{"formula": "AuSi", "sg": "Pnma", "xc": "DFT-r2SCAN", "D_calc [g/cm³]": 9.93, "formation energy with respect to competing phases [meV atom⁻¹]": 137, "cohesive energy E_c [eV/atom]": 3.90, "N(E_F) [per eV per atom]": 0.43}